## MoSeTe, freestanding sheet
DFT (PBE) results
remark: doubtful
ionisation energy: 5.50 eV

## rhombohedral BiLiO$_3$(11$\bar{2}$0) slab [R$\bar{3}$c], 10.9 Å film
r2SCAN meta-GGA results
ionisation energy: 7.69 eV

## rhombohedral Cd$_5$STe$_4$(11$\bar{2}$0) slab [R3m], 4.6 Å film
DFT (PBE) results
ionisation energy: 5.53 eV

## orthorhombic CaF$_2$(001) slab, 13.9 Å film
DFT-LDA results
ionisation energy: 8.03 eV
experiment: CaF2 (Fm-3m): ionisation energy 11.96 eV (printed as work function, counted from valence band top)

## orthorhombic SrCsBr$_3$(100) slab [Pnma], 8.4 Å film
rSCAN results
ionisation energy: 6.89 eV

## tetragonal Si$_3$CGe$_2$(100) slab [I$\bar{4}$m2], 7.3 Å film, hydrogen-capped
DFT (PBEsol) results
ionisation energy: 4.06 eV

## orthorhombic RbO(010) slab [Immm], 11.9 Å film
DFT (PBEsol) results
ionisation energy: 2.53 eV

## zinc blende CdO(110) slab, 10.6 Å film
DFT-LDA results
ionisation energy: 6.06 eV

## Mg2ZnO3 [Immm], (001) surface, 18.2 Å film
DFT (PBE) results
ionisation energy: 4.39 eV

## Ga3AsSb2 [P3m1], (11-20) surface, 6.3 Å film
DFT (PBEsol) results
ionisation energy: 4.76 eV

## rhombohedral AlScN$_2$(11$\bar{2}$0) slab [R3m], 9.8 Å film
DFT (PBE) results
ionisation energy: 4.19 eV

## β-NaFeO2-type MgSiN$_2$(010) slab, 9.7 Å film
HSE06@PBE results
ionisation energy: 6.40 eV